At the r2SCAN+rVV10 level, the reaction WF6 → WF5* + F* at a full inhibitor layer of acetylacetone (enol) (bound by Hacac → C5H7O2* + ½ H2; 3.4 per nm²), less one molecule per cell, on bare TiN(100) (1.78 nm² cell) shows an atoms-in-molecules (AIM) charge of the reacting Ti atom at the transition state of 2.01 e, an atoms-in-molecules (AIM) charge of the reacting W atom at the transition state of 2.83 e and an atoms-in-molecules (AIM) charge of the reacting F atom at the transition state of -0.72 e.